GFN1-xTB (tight binding) predicts that In5As4Sb (I-4) has a shear modulus (Hill average) of 11.83 GPa, a Young's modulus (Hill average) of 32.86 GPa, an elastic constant C11 of 61.95 GPa, an elastic constant C12 of 40.93 GPa, an elastic constant C13 of 44.15 GPa and an elastic constant C33 of 59.49 GPa.
PET-OMAD-S (machine-learned potential) gives Ir1 Mo3 Zr2 (P63/mmc, #194) a shear modulus (Hill average) of 61.95 GPa, a Young's modulus (Hill average) of 168.0 GPa, an elastic constant C11 of 282.0 GPa, an elastic constant C12 of 155.7 GPa, an elastic constant C13 of 140.9 GPa and an elastic constant C33 of 314.5 GPa.
r2SCAN meta-GGA gives HgZnSe2 (I-42d) a shear modulus (Hill average) of 20.84 GPa, a Young's modulus (Hill average) of 55.76 GPa, an elastic constant C11 of 74.88 GPa, an elastic constant C12 of 49.71 GPa, an elastic constant C13 of 48.96 GPa and an elastic constant C33 of 71.29 GPa.
PET-OMat-S (machine-learned potential) gives Bi8 Pd1 Rh2 Zn1 (I4/mmm, #139) a shear modulus (Hill average) of 18.75 GPa, a Young's modulus (Hill average) of 51.26 GPa, a highest zone-centre vibration of the computed cell of 124.7 cm⁻¹, an energy of mixing from RhPdBi4 and RhZnBi4 in the P4/mmm structure of -5.369 meV/atom, a Poisson's ratio (Hill average) of 0.366 and a longitudinal speed of sound in a polycrystal of 2.897 km/s.
MACE-MPA-0+D3(BJ) (machine-learned potential) gives As2 K2 Si1 (Ibam, #72) a shear modulus (Hill average) of 8.72 GPa, a Young's modulus (Hill average) of 24.05 GPa, a Poisson's ratio (Hill average) of 0.379, a longitudinal speed of sound in a polycrystal of 3.876 km/s, a transverse speed of sound in a polycrystal of 1.711 km/s and an elastic Debye temperature of 188.1 K.
MACE-MPA-0 (machine-learned potential) gives Bi2 Ga1 Ta3 Zr3 (P-62m, #189) a shear modulus (Hill average) of 49.29 GPa, a Young's modulus (Hill average) of 129.2 GPa, an elastic constant C11 of 179.1 GPa, an elastic constant C12 of 108.3 GPa, an elastic constant C13 of 83.98 GPa and an elastic constant C33 of 134.1 GPa.
PET-OMat-S (machine-learned potential) predicts that Be1 Hg4 Mg1 S6 (Cm, #8) has a shear modulus (Hill average) of 19.90 GPa, a Young's modulus (Hill average) of 53.34 GPa, a highest zone-centre vibration of the computed cell of 474.0 cm⁻¹, an energy of mixing from MgHg2S3 and BeHg2S3 in the Cmc21 structure of 7.431 meV/atom, a Poisson's ratio (Hill average) of 0.340 and a longitudinal speed of sound in a polycrystal of 3.693 km/s.
GGA-PBEsol gives Co1 Nb1 Pb1 (F-43m, #216) a shear modulus (Hill average) of 66.71 GPa, a Young's modulus (Hill average) of 175.7 GPa, an elastic constant C11 of 289.0 GPa, an elastic constant C12 of 95.31 GPa, an elastic constant C44 of 51.78 GPa and a Poisson's ratio (Hill average) of 0.317.
GGA-PBEsol gives chalcopyrite BeSiAs2 a shear modulus (Hill average) of 57.92 GPa, a Young's modulus (Hill average) of 140.7 GPa, an elastic constant C11 of 138.5 GPa, an elastic constant C12 of 53.71 GPa, an elastic constant C13 of 53.64 GPa and an elastic constant C33 of 140.9 GPa.
PET-MAD-S 1.6 (machine-learned potential) gives Ga1 Hf4 In1 N2 (P-6m2, #187) a shear modulus (Hill average) of 93.80 GPa, a Young's modulus (Hill average) of 229.1 GPa, an elastic constant C11 of 263.8 GPa, an elastic constant C12 of 63.18 GPa, an elastic constant C13 of 87.02 GPa and an elastic constant C33 of 231.2 GPa.
PET-OMat-S (machine-learned potential) predicts that Co2 Ir12 Ni1 (I4/m, #87) has a shear modulus (Hill average) of 177.8 GPa, a Young's modulus (Hill average) of 444.2 GPa, an elastic constant C11 of 501.6 GPa, an elastic constant C12 of 186.7 GPa, an elastic constant C13 of 204.1 GPa and an elastic constant C33 of 464.0 GPa.
GGA-PBEsol predicts that As3 Be2 P1 Sn2 (C2, #5) has a shear modulus (Hill average) of 44.76 GPa, a Young's modulus (Hill average) of 110.6 GPa and a Poisson's ratio (Hill average) of 0.235.
PET-OMat-S (machine-learned potential) predicts that Cl1 Eu1 H1 (P4/nmm, #129) has a shear modulus (Hill average) of 25.14 GPa, a Young's modulus (Hill average) of 61.78 GPa, an elastic constant C11 of 75.17 GPa, an elastic constant C12 of 21.47 GPa, an elastic constant C13 of 24.66 GPa and an elastic constant C33 of 52.92 GPa.
MACE-MPA-0 (machine-learned potential) gives Cs4Ta3BiO12 (Im-3m) a shear modulus (Hill average) of 78.48 GPa, a Young's modulus (Hill average) of 183.8 GPa, an elastic constant C11 of 192.4 GPa, an elastic constant C12 of 43.63 GPa, an elastic constant C44 of 81.31 GPa and a highest zone-centre vibration of the computed cell of 696.5 cm⁻¹.
SevenNet-l3i5 (machine-learned potential) gives Ba8 O1 S7 (P-3m1, #164) a shear modulus (Hill average) of 17.61 GPa, a Young's modulus (Hill average) of 46.45 GPa, a highest zone-centre vibration of the computed cell of 243.7 cm⁻¹, an energy of mixing from BaO and BaS in the P63/mmc structure of 49.68 meV/atom, a Poisson's ratio (Hill average) of 0.319 and a longitudinal speed of sound in a polycrystal of 3.894 km/s.
PET-OMAD-S (machine-learned potential) gives C1 N5 Nb4 Ta2 (C2/m, #12) a shear modulus (Hill average) of 174.6 GPa, a Young's modulus (Hill average) of 439.4 GPa, a Poisson's ratio (Hill average) of 0.258, a longitudinal speed of sound in a polycrystal of 7.061 km/s, a transverse speed of sound in a polycrystal of 4.032 km/s and an elastic Debye temperature of 609.1 K.
SevenNet-0 (machine-learned potential) gives Cd3 Mg2 S1 Te4 (Imm2, #44) a shear modulus (Hill average) of 10.76 GPa, a Young's modulus (Hill average) of 29.35 GPa, a Poisson's ratio (Hill average) of 0.364, a longitudinal speed of sound in a polycrystal of 3.282 km/s, a transverse speed of sound in a polycrystal of 1.520 km/s and an elastic Debye temperature of 158.8 K.
PET-OMat-S+D3(BJ) (machine-learned potential) predicts that Cd2 Mg2 Se3 Te5 Zn4 (Pm, #6) has a shear modulus (Hill average) of 16.65 GPa, a Young's modulus (Hill average) of 44.59 GPa, a highest zone-centre vibration of the computed cell of 296.1 cm⁻¹, an energy of mixing from MgCdZn2Te4 and MgCdZn2Se4 in the R3m structure of 8.343 meV/atom, a Poisson's ratio (Hill average) of 0.339 and a longitudinal speed of sound in a polycrystal of 3.658 km/s.
PET-OMAD-S (machine-learned potential) predicts that Au1 In1 La1 (Pnma, #62) has a shear modulus (Hill average) of 26.81 GPa, a Young's modulus (Hill average) of 71.85 GPa, a Poisson's ratio (Hill average) of 0.340, a longitudinal speed of sound in a polycrystal of 3.305 km/s, a transverse speed of sound in a polycrystal of 1.628 km/s and an elastic Debye temperature of 187.0 K.
GGA-PBEsol gives Ge2 Pt5 Si3 Ti5 (Imm2, #44) a shear modulus (Hill average) of 69.86 GPa, a Young's modulus (Hill average) of 184.9 GPa and a Poisson's ratio (Hill average) of 0.323.
rigid-ion Morse (force field) predicts that Al2 O6 Sr3 (I4/mmm, #139) has a shear modulus (Hill average) of 35.81 GPa, a Young's modulus (Hill average) of 97.71 GPa, an elastic constant C11 of 157.9 GPa, an elastic constant C12 of 154.1 GPa, an elastic constant C13 of 64.43 GPa and an elastic constant C33 of 202.2 GPa.
SevenNet-l3i5 (machine-learned potential) predicts that Cl3 I1 N4 U4 (I4mm, #107) has a shear modulus (Hill average) of 12.43 GPa, a Young's modulus (Hill average) of 30.98 GPa, a highest zone-centre vibration of the computed cell of 584.5 cm⁻¹ and a Poisson's ratio (Hill average) of 0.246.
SevenNet-l3i5 (machine-learned potential) gives Ge2 Ni3 (R-3m, #166) a shear modulus (Hill average) of 52.30 GPa, a Young's modulus (Hill average) of 139.7 GPa, an elastic constant C11 of 216.7 GPa, an elastic constant C12 of 120.5 GPa, an elastic constant C13 of 92.78 GPa and an elastic constant C33 of 226.5 GPa.
SevenNet-0 (machine-learned potential) gives Ag3 Cu1 O4 (Fmmm, #69) a shear modulus (Hill average) of 12.68 GPa, a Young's modulus (Hill average) of 36.45 GPa, a highest zone-centre vibration of the computed cell of 479.8 cm⁻¹, an energy of mixing from AgO and CuO in the P42/mmc structure of -13.40 meV/atom, a Poisson's ratio (Hill average) of 0.438 and a longitudinal speed of sound in a polycrystal of 4.171 km/s.